DFT results

Task: estimate the DFT-LDA result for Ge2ZrSnO6 in R3m (biaxially strained by +1% in the (10-10) plane).
Answer: E_strain 1.316 meV per atom and average in-plane stress (tensile positive) 1.714 GPa

Task: estimate the PET-OMat-S (machine-learned potential) result for PdFe4 in I4/mmm.
Answer: ΔEf 0.02 eV/atom

Task: estimate the PET-OMAD-S (machine-learned potential) result for Pd3Cd3Bi2 in Pm (remark: without LO-TO splitting).
Answer: highest Γ-point phonon frequency 169 cm-1

Q: What does DFT-LDA give for KScSn2O6 in Amm2 (at 8 GPa)?
A: The mean atomic volume is 12.3 Å^3/atom.

Task: estimate the GW (G0W0 from PBE) result for Cs3HI2 in P4/mmm.
Answer: theoretical lowest direct band-gap energy E_dir 4.936 eV

Q: What does DFT-LDA give for ScIn2GaO6 in R3 (-2% biaxial strain in the (0001) plane)?
A: The me* is 0.29 m₀.

Q: What does PW91 give for monoclinic ZrO2 (remark: doubtful: it includes the strain energy of another functional's geometry)?
A: The E − E_fluorite is -66.91 meV per atom.

Q: What does PBE+U give for Mn2CrLi2O7 in P-1?
A: The unit-cell parameter a is 5.987 Å, the b-axis length is 6.515 Å and the lattice parameter c is 7.684 Å.

Q: What does GFN1-xTB (tight binding) give for PtMoS4 in P-6m2 (remark: doubtful: it relaxed to a cell whose proportions differ from the given one's by over 8%; without LO-TO splitting)?
A: The highest Γ-point phonon frequency is 354 cm-1.

Task: estimate the DFT (PBE) result for HfSiZr2O8 in I-42m.
Answer: mean atomic volume 10.9 Å^3/atom

Q: What does DFT (PBE) give for TaSi2 in Cmcm?
A: The DOS near EF (about ±0.2 eV) is 0.422 states/eV per atom.

Task: estimate the DFT (PBEsol) result for Cd3SeTe2 in Imm2.
Answer: unit-cell parameter a 4.503 Å, b-axis length 13.50 Å, lattice parameter c 6.341 Å, ρ_calc 5.786 g cm⁻³, ⟨dNN⟩ 2.698 Å and shortest Se–neighbor distance in the first coordination shell 2.641 Å

Q: What does DFT (r2SCAN) give for Ta2FeO6 in P42/mnm (ferromagnetic order)?
A: The net spin moment is 0.44 μB/atom.

Task: estimate the PET-OMAD-S (machine-learned potential) result for Ti2GaC MAX phase in P63/mmc.
Answer: ΔEf -0.83 eV/atom

Q: What does DFT (PBEsol) give for AlGaB2N4 in P3m1 (P = 2 GPa)?
A: The DOS near EF (about ±0.2 eV) is 0.172 states/eV per atom.

Task: estimate the DFT (PBEsol) result for Al3W in I4/mmm.
Answer: mean atomic volume 14.9 Å^3/atom

Q: What does PET-OMat-S (machine-learned potential) give for Ga4As3Sb in Amm2?
A: The θD^el is 290.7 K.

Q: What does LAK give for GeSiO4 in C2221 (remark: doubtful: it includes the strain energy of another functional's geometry)?
A: The ΔEf is -2.40 eV/atom.

Q: What does DFT-LDA give for IrMn in P4/mmm (+1.5% uniaxial strain along [110])?
A: The average lateral strain is -0.458 %.

Task: estimate the SevenNet-l3i5 (machine-learned potential) result for TaW3Ge2Si6 in C2/m (remark: without LO-TO splitting).
Answer: highest Γ-point phonon frequency 419 cm-1

Task: estimate the DFT (PBE) result for SnSi2Ge3 in I-4m2 (+3.6% shear, axes [100] and [001]).
Answer: ⟨dNN⟩ 2.471 Å, shortest Ge–neighbor distance in the first coordination shell 2.437 Å and d_max from Ge to its first coordination shell 2.646 Å

Task: estimate the DFT (PBE) result for fluorite-type SiO2 in Fm-3m.
Answer: ΔE (vs. P63/mmc phase) 1261 meV per atom

Task: estimate the GFN1-xTB (tight binding) result for Ga5InAs6 in P3m1.
Answer: lowest ω_opt(Γ) (< 0 if imaginary) 23.46 cm-1

Q: What does PBE+D3(BJ) give for WPtSe2Te2 in P3m1?
A: The mean atomic volume is 22.4 Å^3/atom.